First-principles data

r²SCAN gives Sc₄Al₃N₇ [R-3m] (-3% biaxial strain in the (0001) plane) a hole conductivity effective mass (directional harmonic mean) of 0.503 m₀, a strain energy Es of 35.16 meV per atom and an average in-plane stress (σxx + σyy)/2 (tensile > 0) of -19.26 GPa.
optB88-vdW gives In₃Al₂BN₆ [Cm] a hole conductivity effective mass (directional harmonic mean) of 0.575 m₀.
r2SCAN+D3(BJ) predicts that cubic potassium fluorosilicate [Fm-3m] (remark: doubtful) has a hole conductivity effective mass (directional harmonic mean) of 6.471 m₀.
GGA-PBEsol predicts that Te₂V₂O₉ [Fdd2] (+3% biaxial strain in the (001) plane) (remark: doubtful) has a hole conductivity effective mass (directional harmonic mean) of 2.646 m₀.
PBE+D3 gives PbCd2Te3 [P3m1] a hole conductivity effective mass (directional harmonic mean) of 0.550 m₀.
GFN1-xTB (tight binding) predicts that willemite-II silicon nitride (-4.5% biaxial strain in the (110) plane, other dimensions held) (remark: doubtful) has a hole conductivity effective mass (directional harmonic mean) of 2.128 m₀.
rev-vdW-DF2 gives PbSnO₂ [P4mm] (+1.5% uniaxial strain along [110]) (remark: doubtful) a hole conductivity effective mass (directional harmonic mean) of 2.009 m₀.
vdW-DF2 predicts that ZrSeS [P3m1] (on the lattice of SnSeS) has a hole conductivity effective mass (directional harmonic mean) of 1.031 m₀.
GGA-PBE predicts that ordered Hf₀.₇₅Zr₀.₂₅O₂ [P-42m] (remark: doubtful) has a hole conductivity effective mass (directional harmonic mean) of 1.348 m₀.
GGA-PBE gives ZrSnHf₂Si₂O₁₂ [C2] (-1% uniaxial strain along [010]) (remark: doubtful) a hole conductivity effective mass (directional harmonic mean) of 3.073 m₀.
r²SCAN gives K₅F₃Cl₂ [R-3m] (at 3 GPa) a hole conductivity effective mass (directional harmonic mean) of 2.126 m₀.
AM05 predicts that SrMgO2 [P4/mmm] has a hole conductivity effective mass (directional harmonic mean) of 1.038 m₀, a Hill-averaged shear modulus GH of 72.53 GPa, a polycrystalline Young's modulus (Hill) of 177.9 GPa, an elastic tensor component C11 of 198.9 GPa and an elastic tensor component C12 of 67.22 GPa.